| formula | symmetry | functional | remark | heat of formation [eV atom⁻¹] |
|---|---|---|---|---|
| AgSnBi | P-43m | BLYP | - | 0.12 |
| GaAl4BP6 | Cm | MS2 | doubtful: it includes the strain energy of another functional's geometry | -0.54 |